Within PBE, Nb₁₃Mn₈Al₉ (space group R3m) is found to have a formation energy from the elements of -0.2 eV/atom.

Within PBEsol, ZnSnGe₂O₇ (space group C2) is found to have an average electron effective mass of 0.25 m_e.

Mo₂SSe₃ (space group P3m1) (biaxial ε_∥ = -1.5%, (0001) plane) was studied in SevenNet-0+D3(BJ) (machine-learned potential), where its E(ε) − E(0) equals 6.267 meV atom⁻¹ and its average in-plane stress (σ_xx + σ_yy)/2 (tensile > 0) equals -3.515 GPa.

NaYGe₂O₆ (space group P4/mmm) was studied in GW (G0W0 from PBE), where its computed minimum direct energy gap equals 3.920 eV.

Within PBE, InGaSc₂N₄ (space group R3m) (biaxial ε_∥ = +1.5%, (0001) plane) is found to have an ε_⊥ (normal to the (0001) plane) of -0.983 %.

Mo4S3Se5 (space group P3m1) (P3m1 order with 30% unlike pairs) was studied in HSE06@PBE, where its computed energy gap equals 1.0 eV.

half-Heusler MgAuSn (P = 4.5 GPa) was studied in PET-MAD-S 1.6 (machine-learned potential), where its lowest zone-centre optic mode frequency (negative when imaginary) equals 148.1 cm^-1.

ZnScZr₂ (space group Pmm2) (P = 6 GPa) was studied in PBE, where its density of states within about 0.2 eV of the Fermi energy equals 0.988 states/eV per atom.

Within PBE, MnFePtNi (space group Pmmm) (biaxial ε_∥ = +2.4%, (010) plane) is found to have a cell volume per atom of 13 Å³/atom.

Al₂Ga₃N₃P₂ (space group R3m) was studied in rev-vdW-DF2, where its cell volume per atom equals 15 Å³/atom.

zinc-blende GaN (space group F-43m) was studied in HSE06@PBE, where its computed energy gap equals 3.0 eV. Measurements on it find a band gap of 3.3 eV (zincblende, 0 K).

Cd₂SSe (space group R-3m) (lattice fixed to that of Sn₂SSe) was studied in PBEsol (remark: doubtful), where its density of states within about 0.2 eV of the Fermi energy equals 0.155 states/eV per atom.

Within PBEsol, NiMn (space group Amm2) (P = 15 GPa) is found to have a magnetic moment of 0.0 μB/atom.

Sr₂HfSnO₆ (space group P4/mbm) was studied in HSE06@PBE, where its computed energy gap equals 4.3 eV.

Ta2Nb4C3 (space group C2/m) (C2/m order with 50% unlike pairs) was studied in PBEsol, where its formation energy from the elements equals -0.6 eV/atom.

Within PBEsol, VO₂Br (space group P4/mmm) (remark: doubtful: it includes the strain energy of another functional's geometry) is found to have a formation energy from the elements of -1.7 eV/atom.